ZnSr$_2$N$_2$ in I4/mmm, electrons by r²SCAN+SOC (remark: The undoped crystal's own electrons and holes change the coefficient by 10 μV/K or more up to 10¹⁸ per cm³ at 900 K, and the second set's often at heavier doping and lower temperature too. Those values hang on the gap, and on giving electrons and holes the same relaxation time. r2SCAN usually makes a gap too narrow. HSE06 gives these bands a gap of 1.64 eV) -> maximum power factor per unit relaxation time (PF/τ) at 300 K 24 ×10¹⁰ W/(m K² s), maximum power factor per unit relaxation time (PF/τ) at 600 K 67 ×10¹⁰ W/(m K² s), maximum power factor per unit relaxation time (PF/τ) at 900 K 100 ×10¹⁰ W/(m K² s)
BiAgCaSr in F-43m, electrons by r²SCAN+SOC (remark: The undoped crystal's own electrons and holes change the coefficient by 10 μV/K or more up to 10¹⁹ per cm³ at 300 K, up to 10²⁰ at 600 K and up to 10²⁰ at 900 K, and the second set's often at heavier doping and lower temperature too. Those values hang on the gap, and on giving electrons and holes the same relaxation time. r2SCAN usually makes a gap too narrow. HSE06 gives these bands a gap of 0.05 eV) -> maximum power factor per unit relaxation time (PF/τ) at 300 K 57 ×10¹⁰ W/(m K² s), maximum power factor per unit relaxation time (PF/τ) at 600 K 150 ×10¹⁰ W/(m K² s), maximum power factor per unit relaxation time (PF/τ) at 900 K 210 ×10¹⁰ W/(m K² s)
half-Heusler BiRhHf, electrons by r²SCAN+SOC (remark: The undoped crystal's own electrons and holes change the coefficient by 10 μV/K or more up to 10¹⁸ per cm³ at 600 K and up to 10¹⁹ at 900 K, and the second set's often at heavier doping and lower temperature too. Those values hang on the gap, and on giving electrons and holes the same relaxation time. HSE06 gives these bands a gap of 0.76 eV) -> max. power factor/τ (Seebeck magnitude ≥ 100 μV/K, T = 300 K) 1.6 ×10¹⁰ W/(m K² s)
SnIn$_2$Te$_4$ in I-4, holes by HSE06+SOC -> maximum power factor per unit relaxation time (PF/τ) at 300 K 20 ×10¹⁰ W/(m K² s), maximum power factor per unit relaxation time (PF/τ) at 600 K 47 ×10¹⁰ W/(m K² s), maximum power factor per unit relaxation time (PF/τ) at 900 K 63 ×10¹⁰ W/(m K² s)